DFT results

formula & case & functional & remark & transition level above valence band of amorphous Si3N4 (+1/0) [eV] & transition level above valence band of amorphous Si3N4 (0/-1) [eV] \\
\hline
a Si dangling bond (backed by three N) with added S near the interface of SiO2 on Si3N4 & 6.8 Å into the amorphous Si3N4 from interface 1 & HSE06 & one site in one model; a metastable level; a lower structure may be missing; the passivant also bonds to other atoms; its rebonding leaves an atom further out short of a bond; this method missed its lab check & 2.63 & 1.90 \\